First-principles data

4H-carborundum, Sc incorporated on the Si sublattice neighboring Ti incorporated on the Si sublattice, 4H polytype, charge 0, spin 1/2, on the quasi-cubic site of Si and the quasi-cubic site of Si, about C1 symmetry, nucleus: Si with 4 C at 1.87 to 1.88 Å, 1.87 Å from the atom with the most spin
functional: HSE06
remark: the isotropic part lacks core polarization
²⁹Si A-tensor principal component of least magnitude: 27.8 MHz
intermediate-magnitude principal value of the ²⁹Si hyperfine tensor: 29.2 MHz
²⁹Si HF tensor principal value A$_{ii}$ (largest in magnitude): 30.8 MHz

α-quartz silicon(IV) oxide (P3$_{2}$21), Ga incorporated on the Si sublattice neighboring Zr incorporated on the Si sublattice, charge 0, spin 1/2, about C1 symmetry, nucleus: Si with 4 O at 1.60 to 1.62 Å, 4.18 Å from the atom with the most spin
functional: HSE06
remark: HSE06, which gave the structure, may spread the hole too far; the isotropic part lacks core polarization
²⁹Si A-tensor principal component of least magnitude: 0.04 MHz
intermediate-magnitude principal value of the ²⁹Si hyperfine tensor: -0.10 MHz
²⁹Si HF tensor principal value A$_{ii}$ (largest in magnitude): -0.72 MHz